{"compound": "HfRuTiSi2", "space_group": "I-4m2, no. 119", "system": "fixed HfRuNiSi2 cell", "method": "DFT (PBEsol)", "theoretical band gap E_g [eV]": 0.0}
{"compound": "Pb4CGe3", "space_group": "P-4m2, no. 115", "system": "biaxial ε_∥ = -1.5%, (001) plane", "method": "HSE06 hybrid DFT", "theoretical band gap E_g [eV]": 0.0}